Simulation summary

formula & symmetry & functional & result \\
\hline
TiNiPtGa & I-4m2 & r2SCAN meta-GGA & interband ε2 (0.5 eV) 28; interband ε2 (0.75 eV) 36; interband ε2 (1 eV) 37; interband ε2 (1.25 eV) 33; interband ε2 (1.5 eV) 35; interband ε2 (2 eV) 26 \\
TlAgFeBr4 & I-4 & r²SCAN+U+rVV10 & effective density of valence states at 300 K 6.6e+19 per cm³; distance to the next valence band of its spin 0.20 eV; distance to the valence top of the other spin 0.06 eV \\
Cs3K2AgSb2 & R-3m & r²SCAN+rVV10 & distance to the next valence band 0.00 eV \\
Zn$_2$Cu$_3$ & R$\bar{3}$m, rhombohedral & r2SCAN meta-GGA & mean Bader basin volume (Cu) 12.3 Å³; mean Bader basin volume (Zn) 12.3 Å³ \\